{"formula": "Ca2NiZn", "sg": "Amm2", "xc": "r2SCAN", "(ρλ)_max (worst transport axis) [×10⁻¹⁶ Ω m²]": 23.8}
{"formula": "LaY2ScO", "sg": "P4/mmm", "xc": "r2SCAN", "(ρλ)_max (worst transport axis) [×10⁻¹⁶ Ω m²]": 29.2}
{"formula": "Rh₈PdPt₂", "sg": "No. 12", "xc": "r2SCAN", "(ρλ)_max (worst transport axis) [×10⁻¹⁶ Ω m²]": 5.52}
{"formula": "Ag₄AuF₅", "sg": "No. 71", "xc": "r2SCAN", "(ρλ)_max (worst transport axis) [×10⁻¹⁶ Ω m²]": 691}
{"formula": "Cs3K2IrO6", "sg": "C2/m", "xc": "r2SCAN", "(ρλ)_max (worst transport axis) [×10⁻¹⁶ Ω m²]": 580, "spin polarization of the current [%]": 100}
{"formula": "Hg3Ga2I2", "sg": "P2/m", "xc": "r²SCAN+rVV10", "(ρλ)_max (worst transport axis) [×10⁻¹⁶ Ω m²]": 152}
{"formula": "Hf₂Ni₂Pd₂InAl", "sg": "No. 115", "xc": "r2SCAN", "(ρλ)_max (worst transport axis) [×10⁻¹⁶ Ω m²]": 12.9}
{"formula": "Ti₃Nb₃Si₄", "sg": "No. 38", "xc": "r2SCAN", "(ρλ)_max (worst transport axis) [×10⁻¹⁶ Ω m²]": 36.7}